DFT results

- CsRbC2 in Pnma: r2SCAN incompressibility 18 GPa
- YTl2 in P6/mmm: r2SCAN net magnetic moment μ 0.0 μB per atom
- CsRh$_{3}$PbS$_{2}$ in R$\bar{3}$m, no. 166: r2SCAN volume per atom 27 Å³/atom
- AlReO$_{2}$F$_{4}$ in P4/mmm, no. 123: r2SCAN+rVV10 energy width ΔE of the transparent range above the lowest plasmon resonance 0.78 eV, energy width of the hyperbolic regime 2.86 eV, CIELAB chroma C*$_{ab}$ 3, L* colour parameter 84, CIE a* -1, b* 3